Simulation summary

According to optB88-vdW//rev-vdW-DF2, the reaction C2* → 2 C* on Si-terminated HfSi(210) (axes b < c < a) (remark: not checked against measurements; the surface itself rearranges) has a reaction energy (each species adsorbed separately) of 0.70 eV.
According to optB88-vdW//rev-vdW-DF2, the reaction Al(N(CH3)2)2(Me-amd)* → Al(N(CH3)2)(Me-amd)* + N(CH3)2* on Al/Cu-terminated η2-CuAl(001) (axes b < c < a) (Me-amd: N,N'-dimethylacetamidinate) (remark: this method puts whole depositions too far uphill) has a reaction energy (each species adsorbed separately) of -0.02 eV.
According to rev-vdW-DF2, the reaction Hf(CpH)(NH2)CpCl* → Hf(CpH)(NH2)(Cp)* + Cl* on Hf/N-terminated HfN(100) (remark: this method puts whole depositions too far uphill) has a reaction energy (each species adsorbed separately) of 0.05 eV.
At the r2SCAN+rVV10//rev-vdW-DF2 level, the surface reaction MoO(OH)Cl2* + H* → MoOCl2* + H2O* on an Mo/Si-terminated tetragonal MoSi2(110) slab (remark: this method puts whole depositions too far uphill) shows a reaction energy (each species adsorbed separately) of 0.32 eV.